Relaxed structures from a DFT study of Y on Pt's site at the 1/2⟨110⟩ 60° dislocation in Pt (Fm-3m)

They can include metastable forms and reference structures, such as a clean host or a free molecule. Learned potentials proposed many of the starting structures, and made any amorphous part.

The defect in the dipole's cell (Pt629Y), relaxed in PBEsol with the first 423 atoms held:
630
Lattice="42.2779 0 -0.6929 1.1936 27.1104 0.6847 0 0 8.3149" pbc="T T T"
Pt 40.86 10.074 -0.264
Pt 42.398 12.442 -0.335
Pt 39.259 14.587 -0.259
Pt 14.929 1.365 -0.198
Pt 39.349 7.726 -0.17
Pt 36.134 9.88 -0.16
Pt 37.696 12.225 -0.211
Pt 41.211 3.319 -0.053
Pt 37.839 5.403 -0.083
Pt 34.557 14.402 -0.139
Pt 34.724 0.798 -0.013
Pt 39.685 1.034 0.012
Pt 36.293 3.096 -0.031
Pt 32.961 19.008 -0.016
Pt 28.44 18.987 0.079
Pt 30.981 21.285 0.077
Pt 6.497 8.136 0.16
Pt 23.827 19.183 0.162
Pt 19.104 19.406 0.208
Pt 25.807 21.382 0.175
Pt 20.867 21.591 0.25
Pt 27.601 23.53 0.167
Pt 3.283 10.302 0.276
Pt 32.673 23.462 0.268
Pt 22.611 23.738 0.27
Pt 1.832 7.935 0.397
Pt 3.902 3.552 0.641
Pt 0.425 5.613 0.55
Pt 34.325 25.638 0.584
Pt 2.385 1.282 0.67
Pt 5.384 5.79 0.67
Pt 7.409 1.505 0.841
Pt 36.349 21.351 0.757
Pt 37.831 23.591 0.782
Pt 42.799 23.824 0.782
Pt 39.347 25.862 0.753
Pt 41.306 21.53 0.872
Pt 39.896 19.208 1.022
Pt 40.049 12.33 1.115
Pt 41.607 14.702 1.062
Pt 38.444 16.842 1.143
Pt 12.444 1.446 1.191
Pt 9.064 3.68 1.159
Pt 41.734 7.829 1.162
Pt 38.498 9.97 1.181
Pt 35.341 12.139 1.224
Pt 36.91 14.479 1.191
Pt 14.135 3.605 1.255
Pt 40.266 5.507 1.277
Pt 10.762 5.854 1.346
Pt 36.963 7.631 1.253
Pt 13.284 8.148 1.343
Pt 33.757 16.672 1.294
Pt 35.228 19.006 1.259
Pt 37.2 0.908 1.405
Pt 42.171 1.156 1.377
Pt 38.747 3.204 1.353
Pt 8.763 8.133 1.436
Pt 30.706 18.963 1.42
Pt 2.049 26.11 1.411
Pt 7.009 26.345 1.436
Pt 10.299 10.499 1.458
Pt 11.866 12.784 1.473
Pt 13.451 15.044 1.499
Pt 8.742 15.061 1.545
Pt 15.062 17.283 1.539
Pt 10.327 17.362 1.539
Pt 26.149 19.072 1.509
Pt 7.154 19.589 1.536
Pt 28.346 21.308 1.51
Pt 3.893 21.74 1.505
Pt 8.726 21.892 1.52
Pt 30.121 23.47 1.534
Pt 5.439 24.047 1.453
Pt 5.625 10.413 1.583
Pt 7.17 12.741 1.56
Pt 4.032 14.919 1.631
Pt 5.595 17.263 1.58
Pt 21.477 19.298 1.577
Pt 2.381 19.417 1.591
Pt 16.719 19.502 1.596
Pt 11.931 19.631 1.558
Pt 33.658 21.317 1.557
Pt 23.322 21.483 1.603
Pt 13.566 21.857 1.617
Pt 25.098 23.625 1.606
Pt 10.327 24.161 1.561
Pt 4.186 8.041 1.68
Pt 0.937 10.184 1.742
Pt 2.468 12.557 1.679
Pt 0.869 17.07 1.684
Pt 18.426 21.693 1.653
Pt 20.14 23.853 1.695
Pt 15.229 24.049 1.711
Pt 11.971 26.372 1.709
Pt 16.908 26.219 1.792
Pt 2.878 5.714 1.933
Pt 1.406 3.435 2.005
Pt 35.275 23.471 2.022
Pt 4.893 1.414 2.082
Pt 36.84 25.73 2.113
Pt 41.839 25.987 2.124
Pt 6.46 3.672 2.175
Pt 40.326 23.708 2.189
Pt 42.273 19.314 2.337
Pt 38.853 21.428 2.261
Pt 42.398 12.442 2.437
Pt 40.791 16.959 2.449
Pt 9.943 1.492 2.474
Pt 40.859 10.074 2.507
Pt 39.259 14.587 2.513
Pt 37.541 19.102 2.509
Pt 14.929 1.365 2.573
Pt 8.079 5.824 2.644
Pt 39.349 7.726 2.602
Pt 36.134 9.88 2.612
Pt 37.696 12.225 2.561
Pt 34.557 14.402 2.632
Pt 36.102 16.73 2.608
Pt 36.293 3.096 2.741
Pt 41.211 3.319 2.719
Pt 11.615 3.668 2.662
Pt 37.839 5.403 2.688
Pt 13.394 5.828 2.683
Pt 34.724 0.798 2.759
Pt 39.685 1.034 2.783
Pt 11.017 8.177 2.773
Pt 12.629 10.482 2.798
Pt 14.214 12.732 2.826
Pt 32.961 19.008 2.756
Pt 30.98 21.285 2.848
Pt 2.986 23.939 2.84
Pt 4.534 26.236 2.789
Pt 6.497 8.136 2.932
Pt 7.97 10.47 2.898
Pt 9.519 12.784 2.899
Pt 15.803 14.967 2.87
Pt 11.096 15.078 2.904
Pt 17.423 17.193 2.923
Pt 7.96 17.331 2.938
Pt 12.695 17.344 2.923
Pt 28.44 18.987 2.851
Pt 23.827 19.183 2.934
Pt 4.767 19.512 2.939
Pt 9.541 19.634 2.925
Pt 25.807 21.382 2.947
Pt 1.466 21.637 2.916
Pt 6.312 21.83 2.886
Pt 11.142 21.902 2.95
Pt 27.601 23.53 2.939
Pt 7.883 24.131 2.87
Pt 9.486 26.403 2.935
Pt 3.283 10.302 3.048
Pt 4.817 12.664 3.001
Pt 6.387 15.004 2.968
Pt 3.231 17.173 3.01
Pt 19.104 19.406 2.98
Pt 14.325 19.58 2.967
Pt 20.867 21.591 3.021
Pt 15.994 21.783 3.035
Pt 32.672 23.462 3.04
Pt 22.611 23.738 3.042
Pt 12.779 24.121 3.044
Pt 1.679 14.814 3.077
Pt 17.681 23.958 3.103
Pt 1.832 7.935 3.169
Pt 14.443 26.308 3.173
Pt 0.425 5.613 3.322
Pt 2.385 1.282 3.441
Pt 3.902 3.552 3.412
Pt 5.385 5.79 3.442
Pt 34.325 25.638 3.356
Pt 36.348 21.351 3.529
Pt 39.347 25.862 3.524
Pt 7.409 1.505 3.613
Pt 41.306 21.53 3.643
Pt 37.831 23.591 3.554
Pt 42.799 23.824 3.553
Pt 41.607 14.702 3.833
Pt 39.896 19.208 3.794
Pt 9.064 3.68 3.931
Pt 41.734 7.829 3.933
Pt 40.049 12.33 3.886
Pt 38.444 16.842 3.915
Pt 12.444 1.446 3.963
Pt 14.135 3.605 4.027
Pt 40.266 5.507 4.048
Pt 36.963 7.631 4.025
Pt 38.498 9.97 3.953
Pt 35.341 12.139 3.996
Pt 36.91 14.479 3.962
Pt 35.228 19.006 4.031
Pt 42.171 1.156 4.149
Pt 38.747 3.204 4.125
Pt 10.763 5.854 4.118
Pt 13.284 8.148 4.114
Pt 33.757 16.672 4.065
Pt 37.2 0.908 4.177
Pt 8.763 8.133 4.208
Pt 10.299 10.499 4.23
Pt 11.866 12.784 4.245
Pt 30.706 18.963 4.192
Pt 5.439 24.047 4.225
Pt 2.049 26.11 4.182
Pt 7.009 26.345 4.208
Pt 7.17 12.741 4.331
Pt 13.451 15.044 4.271
Pt 8.742 15.061 4.316
Pt 15.062 17.283 4.311
Pt 10.327 17.362 4.311
Pt 26.149 19.072 4.281
Pt 21.477 19.298 4.349
Pt 7.153 19.589 4.308
Pt 11.931 19.631 4.33
Pt 28.345 21.308 4.282
Pt 33.657 21.317 4.329
Pt 3.893 21.74 4.277
Pt 8.726 21.892 4.292
Pt 30.12 23.47 4.306
Pt 10.327 24.161 4.332
Pt 5.625 10.413 4.355
Pt 2.468 12.557 4.45
Pt 4.032 14.919 4.403
Pt 5.595 17.263 4.352
Pt 2.381 19.417 4.362
Pt 16.719 19.502 4.367
Pt 23.322 21.483 4.375
Pt 18.426 21.693 4.425
Pt 13.566 21.857 4.389
Pt 25.097 23.625 4.377
Pt 4.186 8.041 4.452
Pt 0.937 10.184 4.514
Pt 0.869 17.07 4.456
Pt 20.14 23.853 4.467
Pt 15.229 24.049 4.482
Pt 11.971 26.372 4.48
Pt 16.908 26.219 4.564
Pt 2.878 5.714 4.705
Pt 1.406 3.435 4.777
Pt 35.275 23.471 4.794
Pt 4.894 1.414 4.854
Pt 6.46 3.672 4.947
Pt 36.84 25.729 4.884
Pt 41.839 25.987 4.895
Pt 38.853 21.428 5.033
Pt 40.325 23.708 4.96
Pt 42.273 19.314 5.109
Pt 9.943 1.492 5.246
Pt 42.398 12.442 5.208
Pt 40.791 16.959 5.22
Pt 14.929 1.365 5.345
Pt 40.859 10.074 5.279
Pt 37.696 12.225 5.332
Pt 39.259 14.587 5.284
Pt 37.541 19.102 5.281
Pt 11.615 3.668 5.433
Pt 8.079 5.824 5.416
Pt 39.349 7.726 5.373
Pt 36.134 9.88 5.384
Pt 34.557 14.402 5.404
Pt 36.102 16.73 5.38
Pt 34.724 0.798 5.53
Pt 36.293 3.096 5.513
Pt 41.211 3.319 5.491
Pt 37.839 5.403 5.46
Pt 13.394 5.828 5.455
Pt 11.017 8.177 5.545
Pt 32.961 19.008 5.528
Pt 39.685 1.034 5.555
Pt 12.629 10.482 5.569
Pt 14.214 12.732 5.597
Pt 15.803 14.967 5.641
Pt 28.44 18.987 5.622
Pt 30.98 21.285 5.62
Pt 2.986 23.939 5.612
Pt 7.883 24.131 5.642
Pt 4.534 26.236 5.56
Pt 6.497 8.136 5.703
Pt 7.97 10.47 5.67
Pt 9.519 12.784 5.67
Pt 6.387 15.004 5.739
Pt 11.096 15.078 5.675
Pt 17.423 17.193 5.695
Pt 7.96 17.331 5.71
Pt 12.695 17.344 5.695
Pt 23.827 19.183 5.705
Pt 4.767 19.512 5.711
Pt 9.541 19.634 5.697
Pt 14.325 19.58 5.739
Pt 25.806 21.382 5.718
Pt 1.465 21.637 5.688
Pt 6.312 21.83 5.658
Pt 11.142 21.902 5.722
Pt 27.6 23.529 5.711
Pt 9.486 26.403 5.706
Pt 3.283 10.302 5.819
Pt 4.817 12.664 5.772
Pt 1.679 14.814 5.848
Pt 3.231 17.173 5.782
Pt 19.104 19.406 5.751
Pt 20.867 21.591 5.793
Pt 15.994 21.783 5.807
Pt 32.672 23.462 5.812
Pt 22.61 23.738 5.813
Pt 12.779 24.121 5.815
Pt 1.832 7.935 5.94
Pt 17.68 23.958 5.875
Pt 14.443 26.308 5.944
Pt 0.425 5.613 6.093
Pt 34.325 25.638 6.127
Pt 2.385 1.282 6.213
Pt 3.902 3.552 6.184
Pt 5.385 5.79 6.213
Pt 36.348 21.351 6.3
Pt 37.831 23.591 6.326
Pt 42.799 23.824 6.325
Pt 39.347 25.862 6.296
Pt 7.409 1.505 6.384
Pt 41.306 21.53 6.415
Pt 41.607 14.702 6.605
Pt 39.896 19.208 6.565
Pt 12.444 1.446 6.735
Pt 9.064 3.68 6.702
Pt 41.734 7.829 6.705
Pt 38.498 9.97 6.725
Pt 40.049 12.33 6.658
Pt 36.91 14.479 6.734
Pt 38.444 16.842 6.686
Pt 14.135 3.605 6.798
Pt 40.266 5.507 6.82
Pt 36.963 7.631 6.797
Pt 35.341 12.139 6.768
Pt 33.757 16.672 6.837
Pt 35.228 19.006 6.802
Pt 37.2 0.908 6.948
Pt 42.171 1.156 6.921
Pt 38.747 3.204 6.897
Pt 10.762 5.854 6.889
Pt 13.284 8.148 6.886
Pt 8.763 8.133 6.98
Pt 10.299 10.499 7.002
Pt 11.866 12.784 7.017
Pt 13.451 15.044 7.042
Pt 30.706 18.962 6.963
Pt 3.893 21.74 7.048
Pt 5.439 24.047 6.996
Pt 2.049 26.11 6.954
Pt 7.009 26.345 6.979
Pt 5.625 10.413 7.126
Pt 7.17 12.741 7.103
Pt 8.742 15.061 7.088
Pt 5.595 17.263 7.123
Pt 15.062 17.283 7.083
Pt 10.327 17.362 7.083
Pt 26.149 19.072 7.053
Pt 21.477 19.298 7.12
Pt 2.381 19.417 7.134
Pt 16.719 19.502 7.139
Pt 7.153 19.589 7.08
Pt 11.931 19.631 7.101
Pt 28.345 21.308 7.054
Pt 33.657 21.317 7.101
Pt 23.322 21.483 7.147
Pt 8.726 21.892 7.063
Pt 30.12 23.47 7.078
Pt 25.097 23.625 7.149
Pt 10.327 24.161 7.104
Pt 4.186 8.041 7.224
Pt 2.468 12.557 7.222
Pt 4.032 14.919 7.174
Pt 0.869 17.07 7.227
Pt 18.426 21.693 7.196
Pt 13.566 21.857 7.16
Pt 20.14 23.853 7.239
Pt 0.937 10.184 7.286
Pt 15.229 24.049 7.254
Pt 16.908 26.219 7.336
Pt 11.971 26.372 7.252
Pt 1.406 3.435 7.549
Pt 2.878 5.714 7.477
Pt 4.893 1.414 7.625
Pt 35.275 23.471 7.566
Pt 6.46 3.672 7.718
Pt 40.325 23.708 7.732
Pt 36.84 25.729 7.656
Pt 41.839 25.987 7.667
Pt 38.853 21.428 7.804
Pt 42.273 19.314 7.88
Pt 9.943 1.492 8.018
Pt 40.791 16.959 7.992
Pt 37.541 19.102 8.053
Pt 11.615 3.668 8.205
Pt 8.079 5.824 8.187
Pt 13.393 5.828 8.227
Pt 36.102 16.73 8.152
Pt 11.017 8.177 8.317
Pt 12.629 10.482 8.341
Pt 4.533 26.236 8.332
Pt 7.97 10.47 8.442
Pt 14.214 12.732 8.369
Pt 9.519 12.784 8.442
Pt 15.803 14.967 8.413
Pt 11.096 15.078 8.447
Pt 6.312 21.83 8.429
Pt 2.986 23.939 8.384
Pt 7.883 24.131 8.414
Pt 4.817 12.664 8.544
Pt 6.387 15.004 8.511
Pt 17.423 17.193 8.467
Pt 7.96 17.331 8.482
Pt 12.695 17.344 8.467
Pt 4.767 19.512 8.483
Pt 9.541 19.634 8.468
Pt 14.325 19.58 8.511
Pt 1.465 21.637 8.46
Pt 11.142 21.902 8.493
Pt 9.485 26.403 8.478
Pt 1.679 14.814 8.62
Pt 3.231 17.173 8.554
Pt 15.994 21.783 8.578
Pt 17.68 23.958 8.647
Pt 12.779 24.121 8.587
Pt 14.443 26.308 8.716
Pt 24.829 0.908 -0.372
Pt 29.77 0.76 -0.28
Pt 19.887 1.14 -0.295
Pt 26.524 3.05 -0.3
Pt 28.177 5.275 -0.193
Pt 23.315 5.45 -0.222
Pt 29.848 7.507 -0.151
Pt 25.012 7.637 -0.166
Pt 31.407 2.978 -0.137
Pt 33.012 5.247 -0.096
Pt 34.586 7.553 -0.113
Pt 26.665 9.848 -0.113
Pt 31.412 9.782 -0.119
Pt 28.277 12.092 -0.076
Pt 32.986 12.083 -0.124
Pt 23.566 12.321 -0.059
Pt 29.863 14.356 -0.052
Pt 25.17 14.513 0.01
Pt 31.429 16.643 -0.038
Pt 20.487 14.746 0.063
Pt 26.771 16.73 0.052
Pt 22.109 16.97 0.122
Pt 29.297 25.683 0.235
Pt 24.325 25.875 0.278
Pt 19.375 26.111 0.374
Pt 27.296 0.817 1.027
Pt 22.356 1.018 1.044
Pt 17.402 1.256 1.141
Pt 24.053 3.17 1.09
Pt 19.116 3.391 1.148
Pt 28.954 3.014 1.155
Pt 30.593 5.238 1.246
Pt 25.749 5.327 1.154
Pt 20.859 5.541 1.173
Pt 15.925 5.751 1.247
Pt 27.443 7.556 1.213
Pt 22.586 7.732 1.203
Pt 32.249 0.739 1.262
Pt 33.849 3.01 1.324
Pt 35.422 5.31 1.309
Pt 32.202 7.508 1.271
Pt 17.884 7.949 1.267
Pt 29.043 9.8 1.269
Pt 33.772 9.813 1.255
Pt 24.295 9.982 1.255
Pt 19.612 10.168 1.304
Pt 30.635 12.068 1.289
Pt 25.927 12.182 1.322
Pt 32.211 14.36 1.292
Pt 14.956 10.409 1.37
Pt 21.236 12.394 1.361
Pt 16.558 12.638 1.411
Pt 27.517 14.414 1.366
Pt 22.827 14.623 1.426
Pt 29.099 16.662 1.394
Pt 18.148 14.861 1.467
Pt 24.441 16.842 1.477
Pt 19.77 17.084 1.527
Pt 26.805 25.767 1.62
Pt 31.796 25.645 1.725
Pt 21.847 25.99 1.713
Pt 24.823 0.911 2.401
Pt 29.765 0.763 2.489
Pt 19.866 1.124 2.476
Pt 26.504 3.077 2.487
Pt 21.559 3.247 2.496
Pt 23.279 5.415 2.544
Pt 31.403 2.98 2.634
Pt 16.635 3.507 2.587
Pt 28.162 5.283 2.581
Pt 18.407 5.647 2.591
Pt 29.811 7.512 2.637
Y 25.009 7.637 2.607
Pt 20.236 7.834 2.622
Pt 32.988 12.084 2.648
Pt 33.008 5.247 2.674
Pt 34.582 7.552 2.657
Pt 15.569 8.062 2.686
Pt 31.407 9.783 2.654
Pt 26.688 9.884 2.655
Pt 21.956 10.044 2.669
Pt 17.282 10.296 2.719
Pt 28.299 12.133 2.697
Pt 23.578 12.278 2.727
Pt 29.871 14.375 2.72
Pt 31.43 16.645 2.734
Pt 18.898 12.516 2.77
Pt 25.171 14.501 2.783
Pt 20.488 14.739 2.832
Pt 26.77 16.73 2.825
Pt 22.109 16.963 2.891
Pt 29.294 25.686 3.005
Pt 24.323 25.873 3.049
Pt 19.37 26.108 3.146
Pt 27.295 0.815 3.792
Pt 22.353 1.015 3.818
Pt 17.404 1.257 3.917
Pt 28.955 3.013 3.925
Pt 24.048 3.164 3.866
Pt 19.119 3.392 3.924
Pt 20.858 5.541 3.949
Pt 32.249 0.739 4.032
Pt 30.593 5.238 4.016
Pt 25.753 5.311 3.956
Pt 15.925 5.75 4.018
Pt 32.202 7.508 4.037
Pt 27.439 7.554 4.015
Pt 22.584 7.729 4.01
Pt 17.884 7.949 4.032
Pt 29.042 9.8 4.044
Pt 33.772 9.813 4.025
Pt 33.85 3.01 4.095
Pt 35.422 5.311 4.079
Pt 24.297 9.967 4.058
Pt 19.611 10.168 4.076
Pt 14.956 10.409 4.141
Pt 30.636 12.068 4.063
Pt 25.926 12.174 4.098
Pt 21.236 12.393 4.131
Pt 27.515 14.409 4.142
Pt 32.212 14.36 4.067
Pt 16.558 12.638 4.182
Pt 22.827 14.621 4.193
Pt 18.148 14.862 4.237
Pt 29.098 16.659 4.169
Pt 24.441 16.841 4.247
Pt 19.77 17.085 4.297
Pt 26.804 25.766 4.391
Pt 31.795 25.646 4.495
Pt 21.845 25.989 4.487
Pt 24.826 0.905 5.173
Pt 19.887 1.14 5.249
Pt 29.77 0.761 5.259
Pt 26.528 3.038 5.276
Pt 21.599 3.283 5.269
Pt 23.314 5.446 5.314
Pt 31.409 2.979 5.405
Pt 16.64 3.508 5.359
Pt 33.014 5.247 5.444
Pt 28.177 5.273 5.356
Pt 18.405 5.649 5.364
Pt 29.844 7.508 5.423
Pt 25.012 7.629 5.377
Pt 34.586 7.554 5.426
Pt 20.205 7.839 5.413
Pt 26.664 9.844 5.423
Pt 31.412 9.782 5.426
Pt 21.947 10.059 5.444
Pt 32.987 12.083 5.42
Pt 15.565 8.061 5.455
Pt 17.279 10.297 5.49
Pt 28.276 12.09 5.468
Pt 23.568 12.306 5.511
Pt 18.896 12.521 5.54
Pt 29.863 14.356 5.492
Pt 31.429 16.643 5.506
Pt 25.169 14.505 5.556
Pt 20.486 14.747 5.602
Pt 26.77 16.727 5.596
Pt 22.109 16.97 5.661
Pt 29.295 25.683 5.774
Pt 24.323 25.873 5.821
Pt 19.374 26.111 5.919
Pt 27.309 0.793 6.567
Pt 22.361 1.024 6.588
Pt 24.064 3.175 6.635
Pt 17.412 1.259 6.686
Pt 28.967 3.007 6.698
Pt 19.13 3.396 6.694
Pt 25.75 5.343 6.712
Pt 20.868 5.548 6.719
Pt 32.251 0.738 6.804
Pt 30.604 5.232 6.788
Pt 15.92 5.749 6.79
Pt 32.227 7.508 6.811
Pt 27.419 7.552 6.771
Pt 22.612 7.735 6.765
Pt 17.862 7.948 6.807
Pt 29.038 9.789 6.814
Pt 33.776 9.817 6.798
Pt 24.3 9.951 6.815
Pt 19.605 10.178 6.848
Pt 30.631 12.062 6.833
Pt 32.209 14.358 6.837
Pt 33.851 3.011 6.867
Pt 35.423 5.311 6.851
Pt 14.955 10.409 6.913
Pt 25.921 12.168 6.868
Pt 21.229 12.408 6.903
Pt 27.515 14.4 6.911
Pt 29.099 16.654 6.938
Pt 16.557 12.639 6.954
Pt 22.821 14.649 6.966
Pt 18.148 14.863 7.01
Pt 24.444 16.85 7.019
Pt 19.771 17.086 7.07
Pt 26.803 25.763 7.163
Pt 31.796 25.645 7.267
Pt 21.848 25.994 7.258
Pt 21.601 3.284 8.041
Pt 16.638 3.508 8.129
Pt 18.404 5.648 8.134
Pt 20.204 7.837 8.15
Pt 15.566 8.061 8.23
Pt 21.946 10.063 8.209
Pt 17.28 10.297 8.264
Pt 18.896 12.52 8.314

The defect in the perfect supercell (Pt242Y), relaxed in PBEsol with the first 39 atoms held:
243
Lattice="21.6026 0 1.3858 12.0015 20.3671 1.3858 0 0 8.3149" pbc="T T T"
Pt 7.201 6.789 1.386
Pt 8.801 9.052 1.386
Pt 8.001 4.526 2.772
Pt 9.601 6.789 2.772
Pt 6.401 9.052 2.772
Pt 11.201 9.052 2.772
Pt 25.603 9.052 2.772
Pt 17.602 11.315 2.772
Pt 22.403 11.315 2.772
Pt 19.202 13.578 2.772
Pt 20.803 15.841 2.772
Pt 7.201 6.789 4.157
Pt 8.801 9.052 4.157
Pt 20.002 11.315 4.157
Pt 21.603 13.578 4.157
Pt 8.001 4.526 5.543
Pt 9.601 6.789 5.543
Pt 6.401 9.052 5.543
Pt 11.201 9.052 5.543
Pt 25.603 9.052 5.543
Pt 17.602 11.315 5.543
Pt 22.403 11.315 5.543
Pt 19.202 13.578 5.543
Pt 20.803 15.841 5.543
Pt 7.201 6.789 6.929
Pt 8.801 9.052 6.929
Pt 20.002 11.315 6.929
Pt 21.603 13.578 6.929
Pt 8.001 4.526 8.315
Pt 9.601 6.789 8.315
Pt 6.401 9.052 8.315
Pt 11.201 9.052 8.315
Pt 25.603 9.052 8.315
Pt 17.602 11.315 8.315
Pt 22.403 11.315 8.315
Pt 19.202 13.578 8.315
Pt 20.803 15.841 8.315
Pt 20.002 11.315 9.701
Pt 21.603 13.578 9.701
Pt 0.037 -0.001 0.016
Pt 2.447 -0.001 1.402
Pt 7.211 0.001 1.385
Pt 11.991 -0.001 1.382
Pt 16.767 0 1.401
Pt 4.01 2.266 1.388
Pt 8.804 2.267 1.385
Pt 13.6 2.262 1.385
Pt 18.39 2.296 1.4
Pt 5.601 4.528 1.387
Pt 10.402 4.528 1.385
Pt 15.202 4.529 1.385
Pt 12 6.789 1.385
Pt 16.799 6.801 1.383
Pt 13.599 9.053 1.386
Pt 10.401 11.311 1.386
Pt 15.204 11.315 1.386
Pt 12.004 13.566 1.384
Pt 13.601 15.838 1.387
Pt 4.837 0.001 2.772
Pt 9.596 0 2.77
Pt 14.357 0 2.786
Pt 19.203 -0.001 2.772
Pt 1.602 2.258 2.772
Pt 6.41 2.269 2.772
Pt 11.198 2.266 2.77
Pt 15.993 2.27 2.773
Pt 20.798 2.257 2.768
Pt 3.198 4.525 2.772
Pt 12.8 4.527 2.77
Pt 22.401 4.523 2.772
Pt 17.587 4.568 2.786
Pt 4.8 6.789 2.772
Pt 14.397 6.793 2.769
Pt 19.203 6.799 2.772
Pt 24.003 6.79 2.772
Pt 15.999 9.06 2.77
Pt 20.805 9.052 2.772
Pt 7.999 11.315 2.772
Pt 12.804 11.307 2.771
Pt 27.202 11.311 2.773
Pt 9.601 13.568 2.773
Pt 14.406 13.574 2.77
Pt 24 13.576 2.773
Pt 28.801 13.572 2.773
Pt 11.217 15.798 2.788
Pt 16.003 15.84 2.771
Pt 25.599 15.837 2.773
Pt 30.403 15.832 2.774
Pt 12.812 18.098 2.776
Pt 17.608 18.102 2.77
Pt 22.4 18.102 2.771
Pt 27.196 18.1 2.773
Pt 32.019 18.07 2.787
Pt 2.445 -0.001 4.143
Pt 7.206 0 4.159
Pt 11.965 -0.001 4.157
Pt 16.789 0.005 4.157
Pt 4.009 2.266 4.157
Pt 8.802 2.265 4.158
Pt 13.589 2.268 4.157
Pt 18.394 2.274 4.157
Pt 5.6 4.528 4.157
Pt 10.401 4.527 4.158
Pt 15.193 4.535 4.156
Pt 19.997 4.527 4.157
Pt 11.999 6.788 4.157
Pt 16.79 6.823 4.157
Pt 21.603 6.787 4.158
Pt 13.601 9.05 4.157
Pt 18.405 9.061 4.157
Pt 23.203 9.051 4.158
Pt 10.399 11.306 4.158
Pt 15.203 11.317 4.158
Pt 24.802 11.314 4.158
Pt 12.013 13.544 4.159
Pt 16.804 13.579 4.158
Pt 26.403 13.577 4.157
Pt 13.611 15.832 4.159
Pt 18.403 15.839 4.157
Pt 23.204 15.839 4.158
Pt 28.006 15.844 4.157
Pt 15.215 18.099 4.158
Pt 20.002 18.102 4.157
Pt 24.795 18.101 4.158
Pt 29.609 18.11 4.153
Pt 12.014 20.362 4.158
Pt 0.035 0 5.528
Pt 4.811 0.001 5.547
Pt 9.591 -0.001 5.545
Pt 14.355 0.001 5.527
Pt 19.202 0.001 5.542
Pt 1.608 2.267 5.542
Pt 6.404 2.265 5.544
Pt 11.195 2.265 5.545
Pt 15.991 2.269 5.539
Pt 20.798 2.257 5.548
Pt 3.204 4.53 5.542
Pt 12.8 4.527 5.544
Pt 22.4 4.523 5.544
Pt 17.587 4.569 5.527
Pt 4.804 6.791 5.542
Pt 14.397 6.793 5.545
Pt 19.202 6.799 5.541
Pt 24.003 6.789 5.544
Pt 15.999 9.06 5.544
Pt 20.804 9.053 5.543
Pt 7.999 11.315 5.543
Pt 12.804 11.307 5.545
Pt 27.202 11.315 5.543
Pt 9.601 13.568 5.543
Pt 14.406 13.574 5.546
Pt 24.004 13.578 5.543
Pt 28.803 13.58 5.543
Pt 11.216 15.799 5.529
Pt 16.003 15.84 5.545
Pt 25.606 15.842 5.543
Pt 30.409 15.84 5.543
Pt 12.811 18.097 5.541
Pt 17.606 18.101 5.545
Pt 22.394 18.098 5.543
Pt 27.202 18.109 5.542
Pt 32.012 18.093 5.544
Pt 2.411 0.003 6.93
Pt 7.204 -0.001 6.93
Pt 11.99 -0.001 6.931
Pt 16.765 0.001 6.912
Pt 4.004 2.266 6.93
Pt 8.801 2.265 6.93
Pt 13.599 2.262 6.929
Pt 18.388 2.297 6.913
Pt 5.602 4.528 6.929
Pt 10.402 4.528 6.93
Pt 15.202 4.529 6.928
Pt 20.003 4.535 6.927
Pt 12 6.789 6.929
Pt 16.799 6.801 6.931
Pt 21.605 6.795 6.928
Pt 13.599 9.053 6.929
Pt 18.402 9.056 6.929
Pt 23.203 9.056 6.928
Pt 10.401 11.311 6.93
Pt 15.204 11.314 6.929
Pt 24.803 11.315 6.928
Pt 12.005 13.566 6.932
Pt 16.803 13.578 6.93
Pt 26.403 13.577 6.929
Pt 13.601 15.838 6.93
Pt 18.402 15.839 6.93
Pt 23.203 15.839 6.928
Pt 28.005 15.844 6.928
Pt 15.204 18.105 6.93
Pt 20 18.1 6.93
Pt 24.794 18.101 6.927
Pt 29.608 18.11 6.932
Pt 4.813 0.001 8.313
Pt 9.598 0.001 8.314
Y 19.202 0 8.314
Pt 1.608 2.267 8.318
Pt 6.405 2.265 8.315
Pt 11.201 2.266 8.315
Pt 16.005 2.261 8.314
Pt 20.823 2.292 8.315
Pt 3.205 4.531 8.317
Pt 12.804 4.526 8.314
Pt 17.601 4.537 8.314
Pt 22.427 4.561 8.315
Pt 4.805 6.791 8.317
Pt 14.399 6.791 8.314
Pt 19.204 6.794 8.314
Pt 24.014 6.805 8.315
Pt 15.999 9.055 8.315
Pt 20.804 9.055 8.315
Pt 7.999 11.312 8.315
Pt 12.804 11.312 8.316
Pt 27.201 11.309 8.313
Pt 9.599 13.573 8.315
Pt 14.404 13.576 8.315
Pt 23.999 13.576 8.313
Pt 28.8 13.572 8.313
Pt 11.202 15.83 8.315
Pt 15.999 15.841 8.316
Pt 25.599 15.836 8.313
Pt 30.402 15.833 8.313
Pt 12.799 18.106 8.316
Pt 17.603 18.101 8.315
Pt 22.399 18.102 8.315
Pt 27.196 18.1 8.312
Pt 32.017 18.07 8.301
Pt 20.004 4.535 9.702
Pt 21.606 6.795 9.702
Pt 18.403 9.056 9.7
Pt 23.204 9.057 9.702
Pt 24.802 11.314 9.701
Pt 16.803 13.578 9.7
Pt 26.392 13.561 9.7
Pt 18.402 15.839 9.7
Pt 23.202 15.839 9.701
Pt 27.979 15.806 9.7
Pt 15.205 18.105 9.701
Pt 20.003 18.102 9.7
Pt 24.799 18.101 9.7
Pt 29.583 18.075 9.701
Pt 26.393 20.365 9.7
